Simulation summary

Compound & Space group & Method & Remark & ΔE$_{f}$ [eV/atom] \\
\hline
CrNi2 & Pnma & vdW-DF & doubtful: it includes the strain energy of another functional's geometry & 0.09 \\
TiHf$_{2}$Te$_{6}$ & #12 & rev-vdW-DF2 & - & -0.78 \\
Ni$_{3}$IrSiGe & #187 & rSCAN & - & -0.25 \\
Ba3LiMg4 & P4/mmm & PET-MAD-S 1.6 (machine-learned potential) & - & -0.02 \\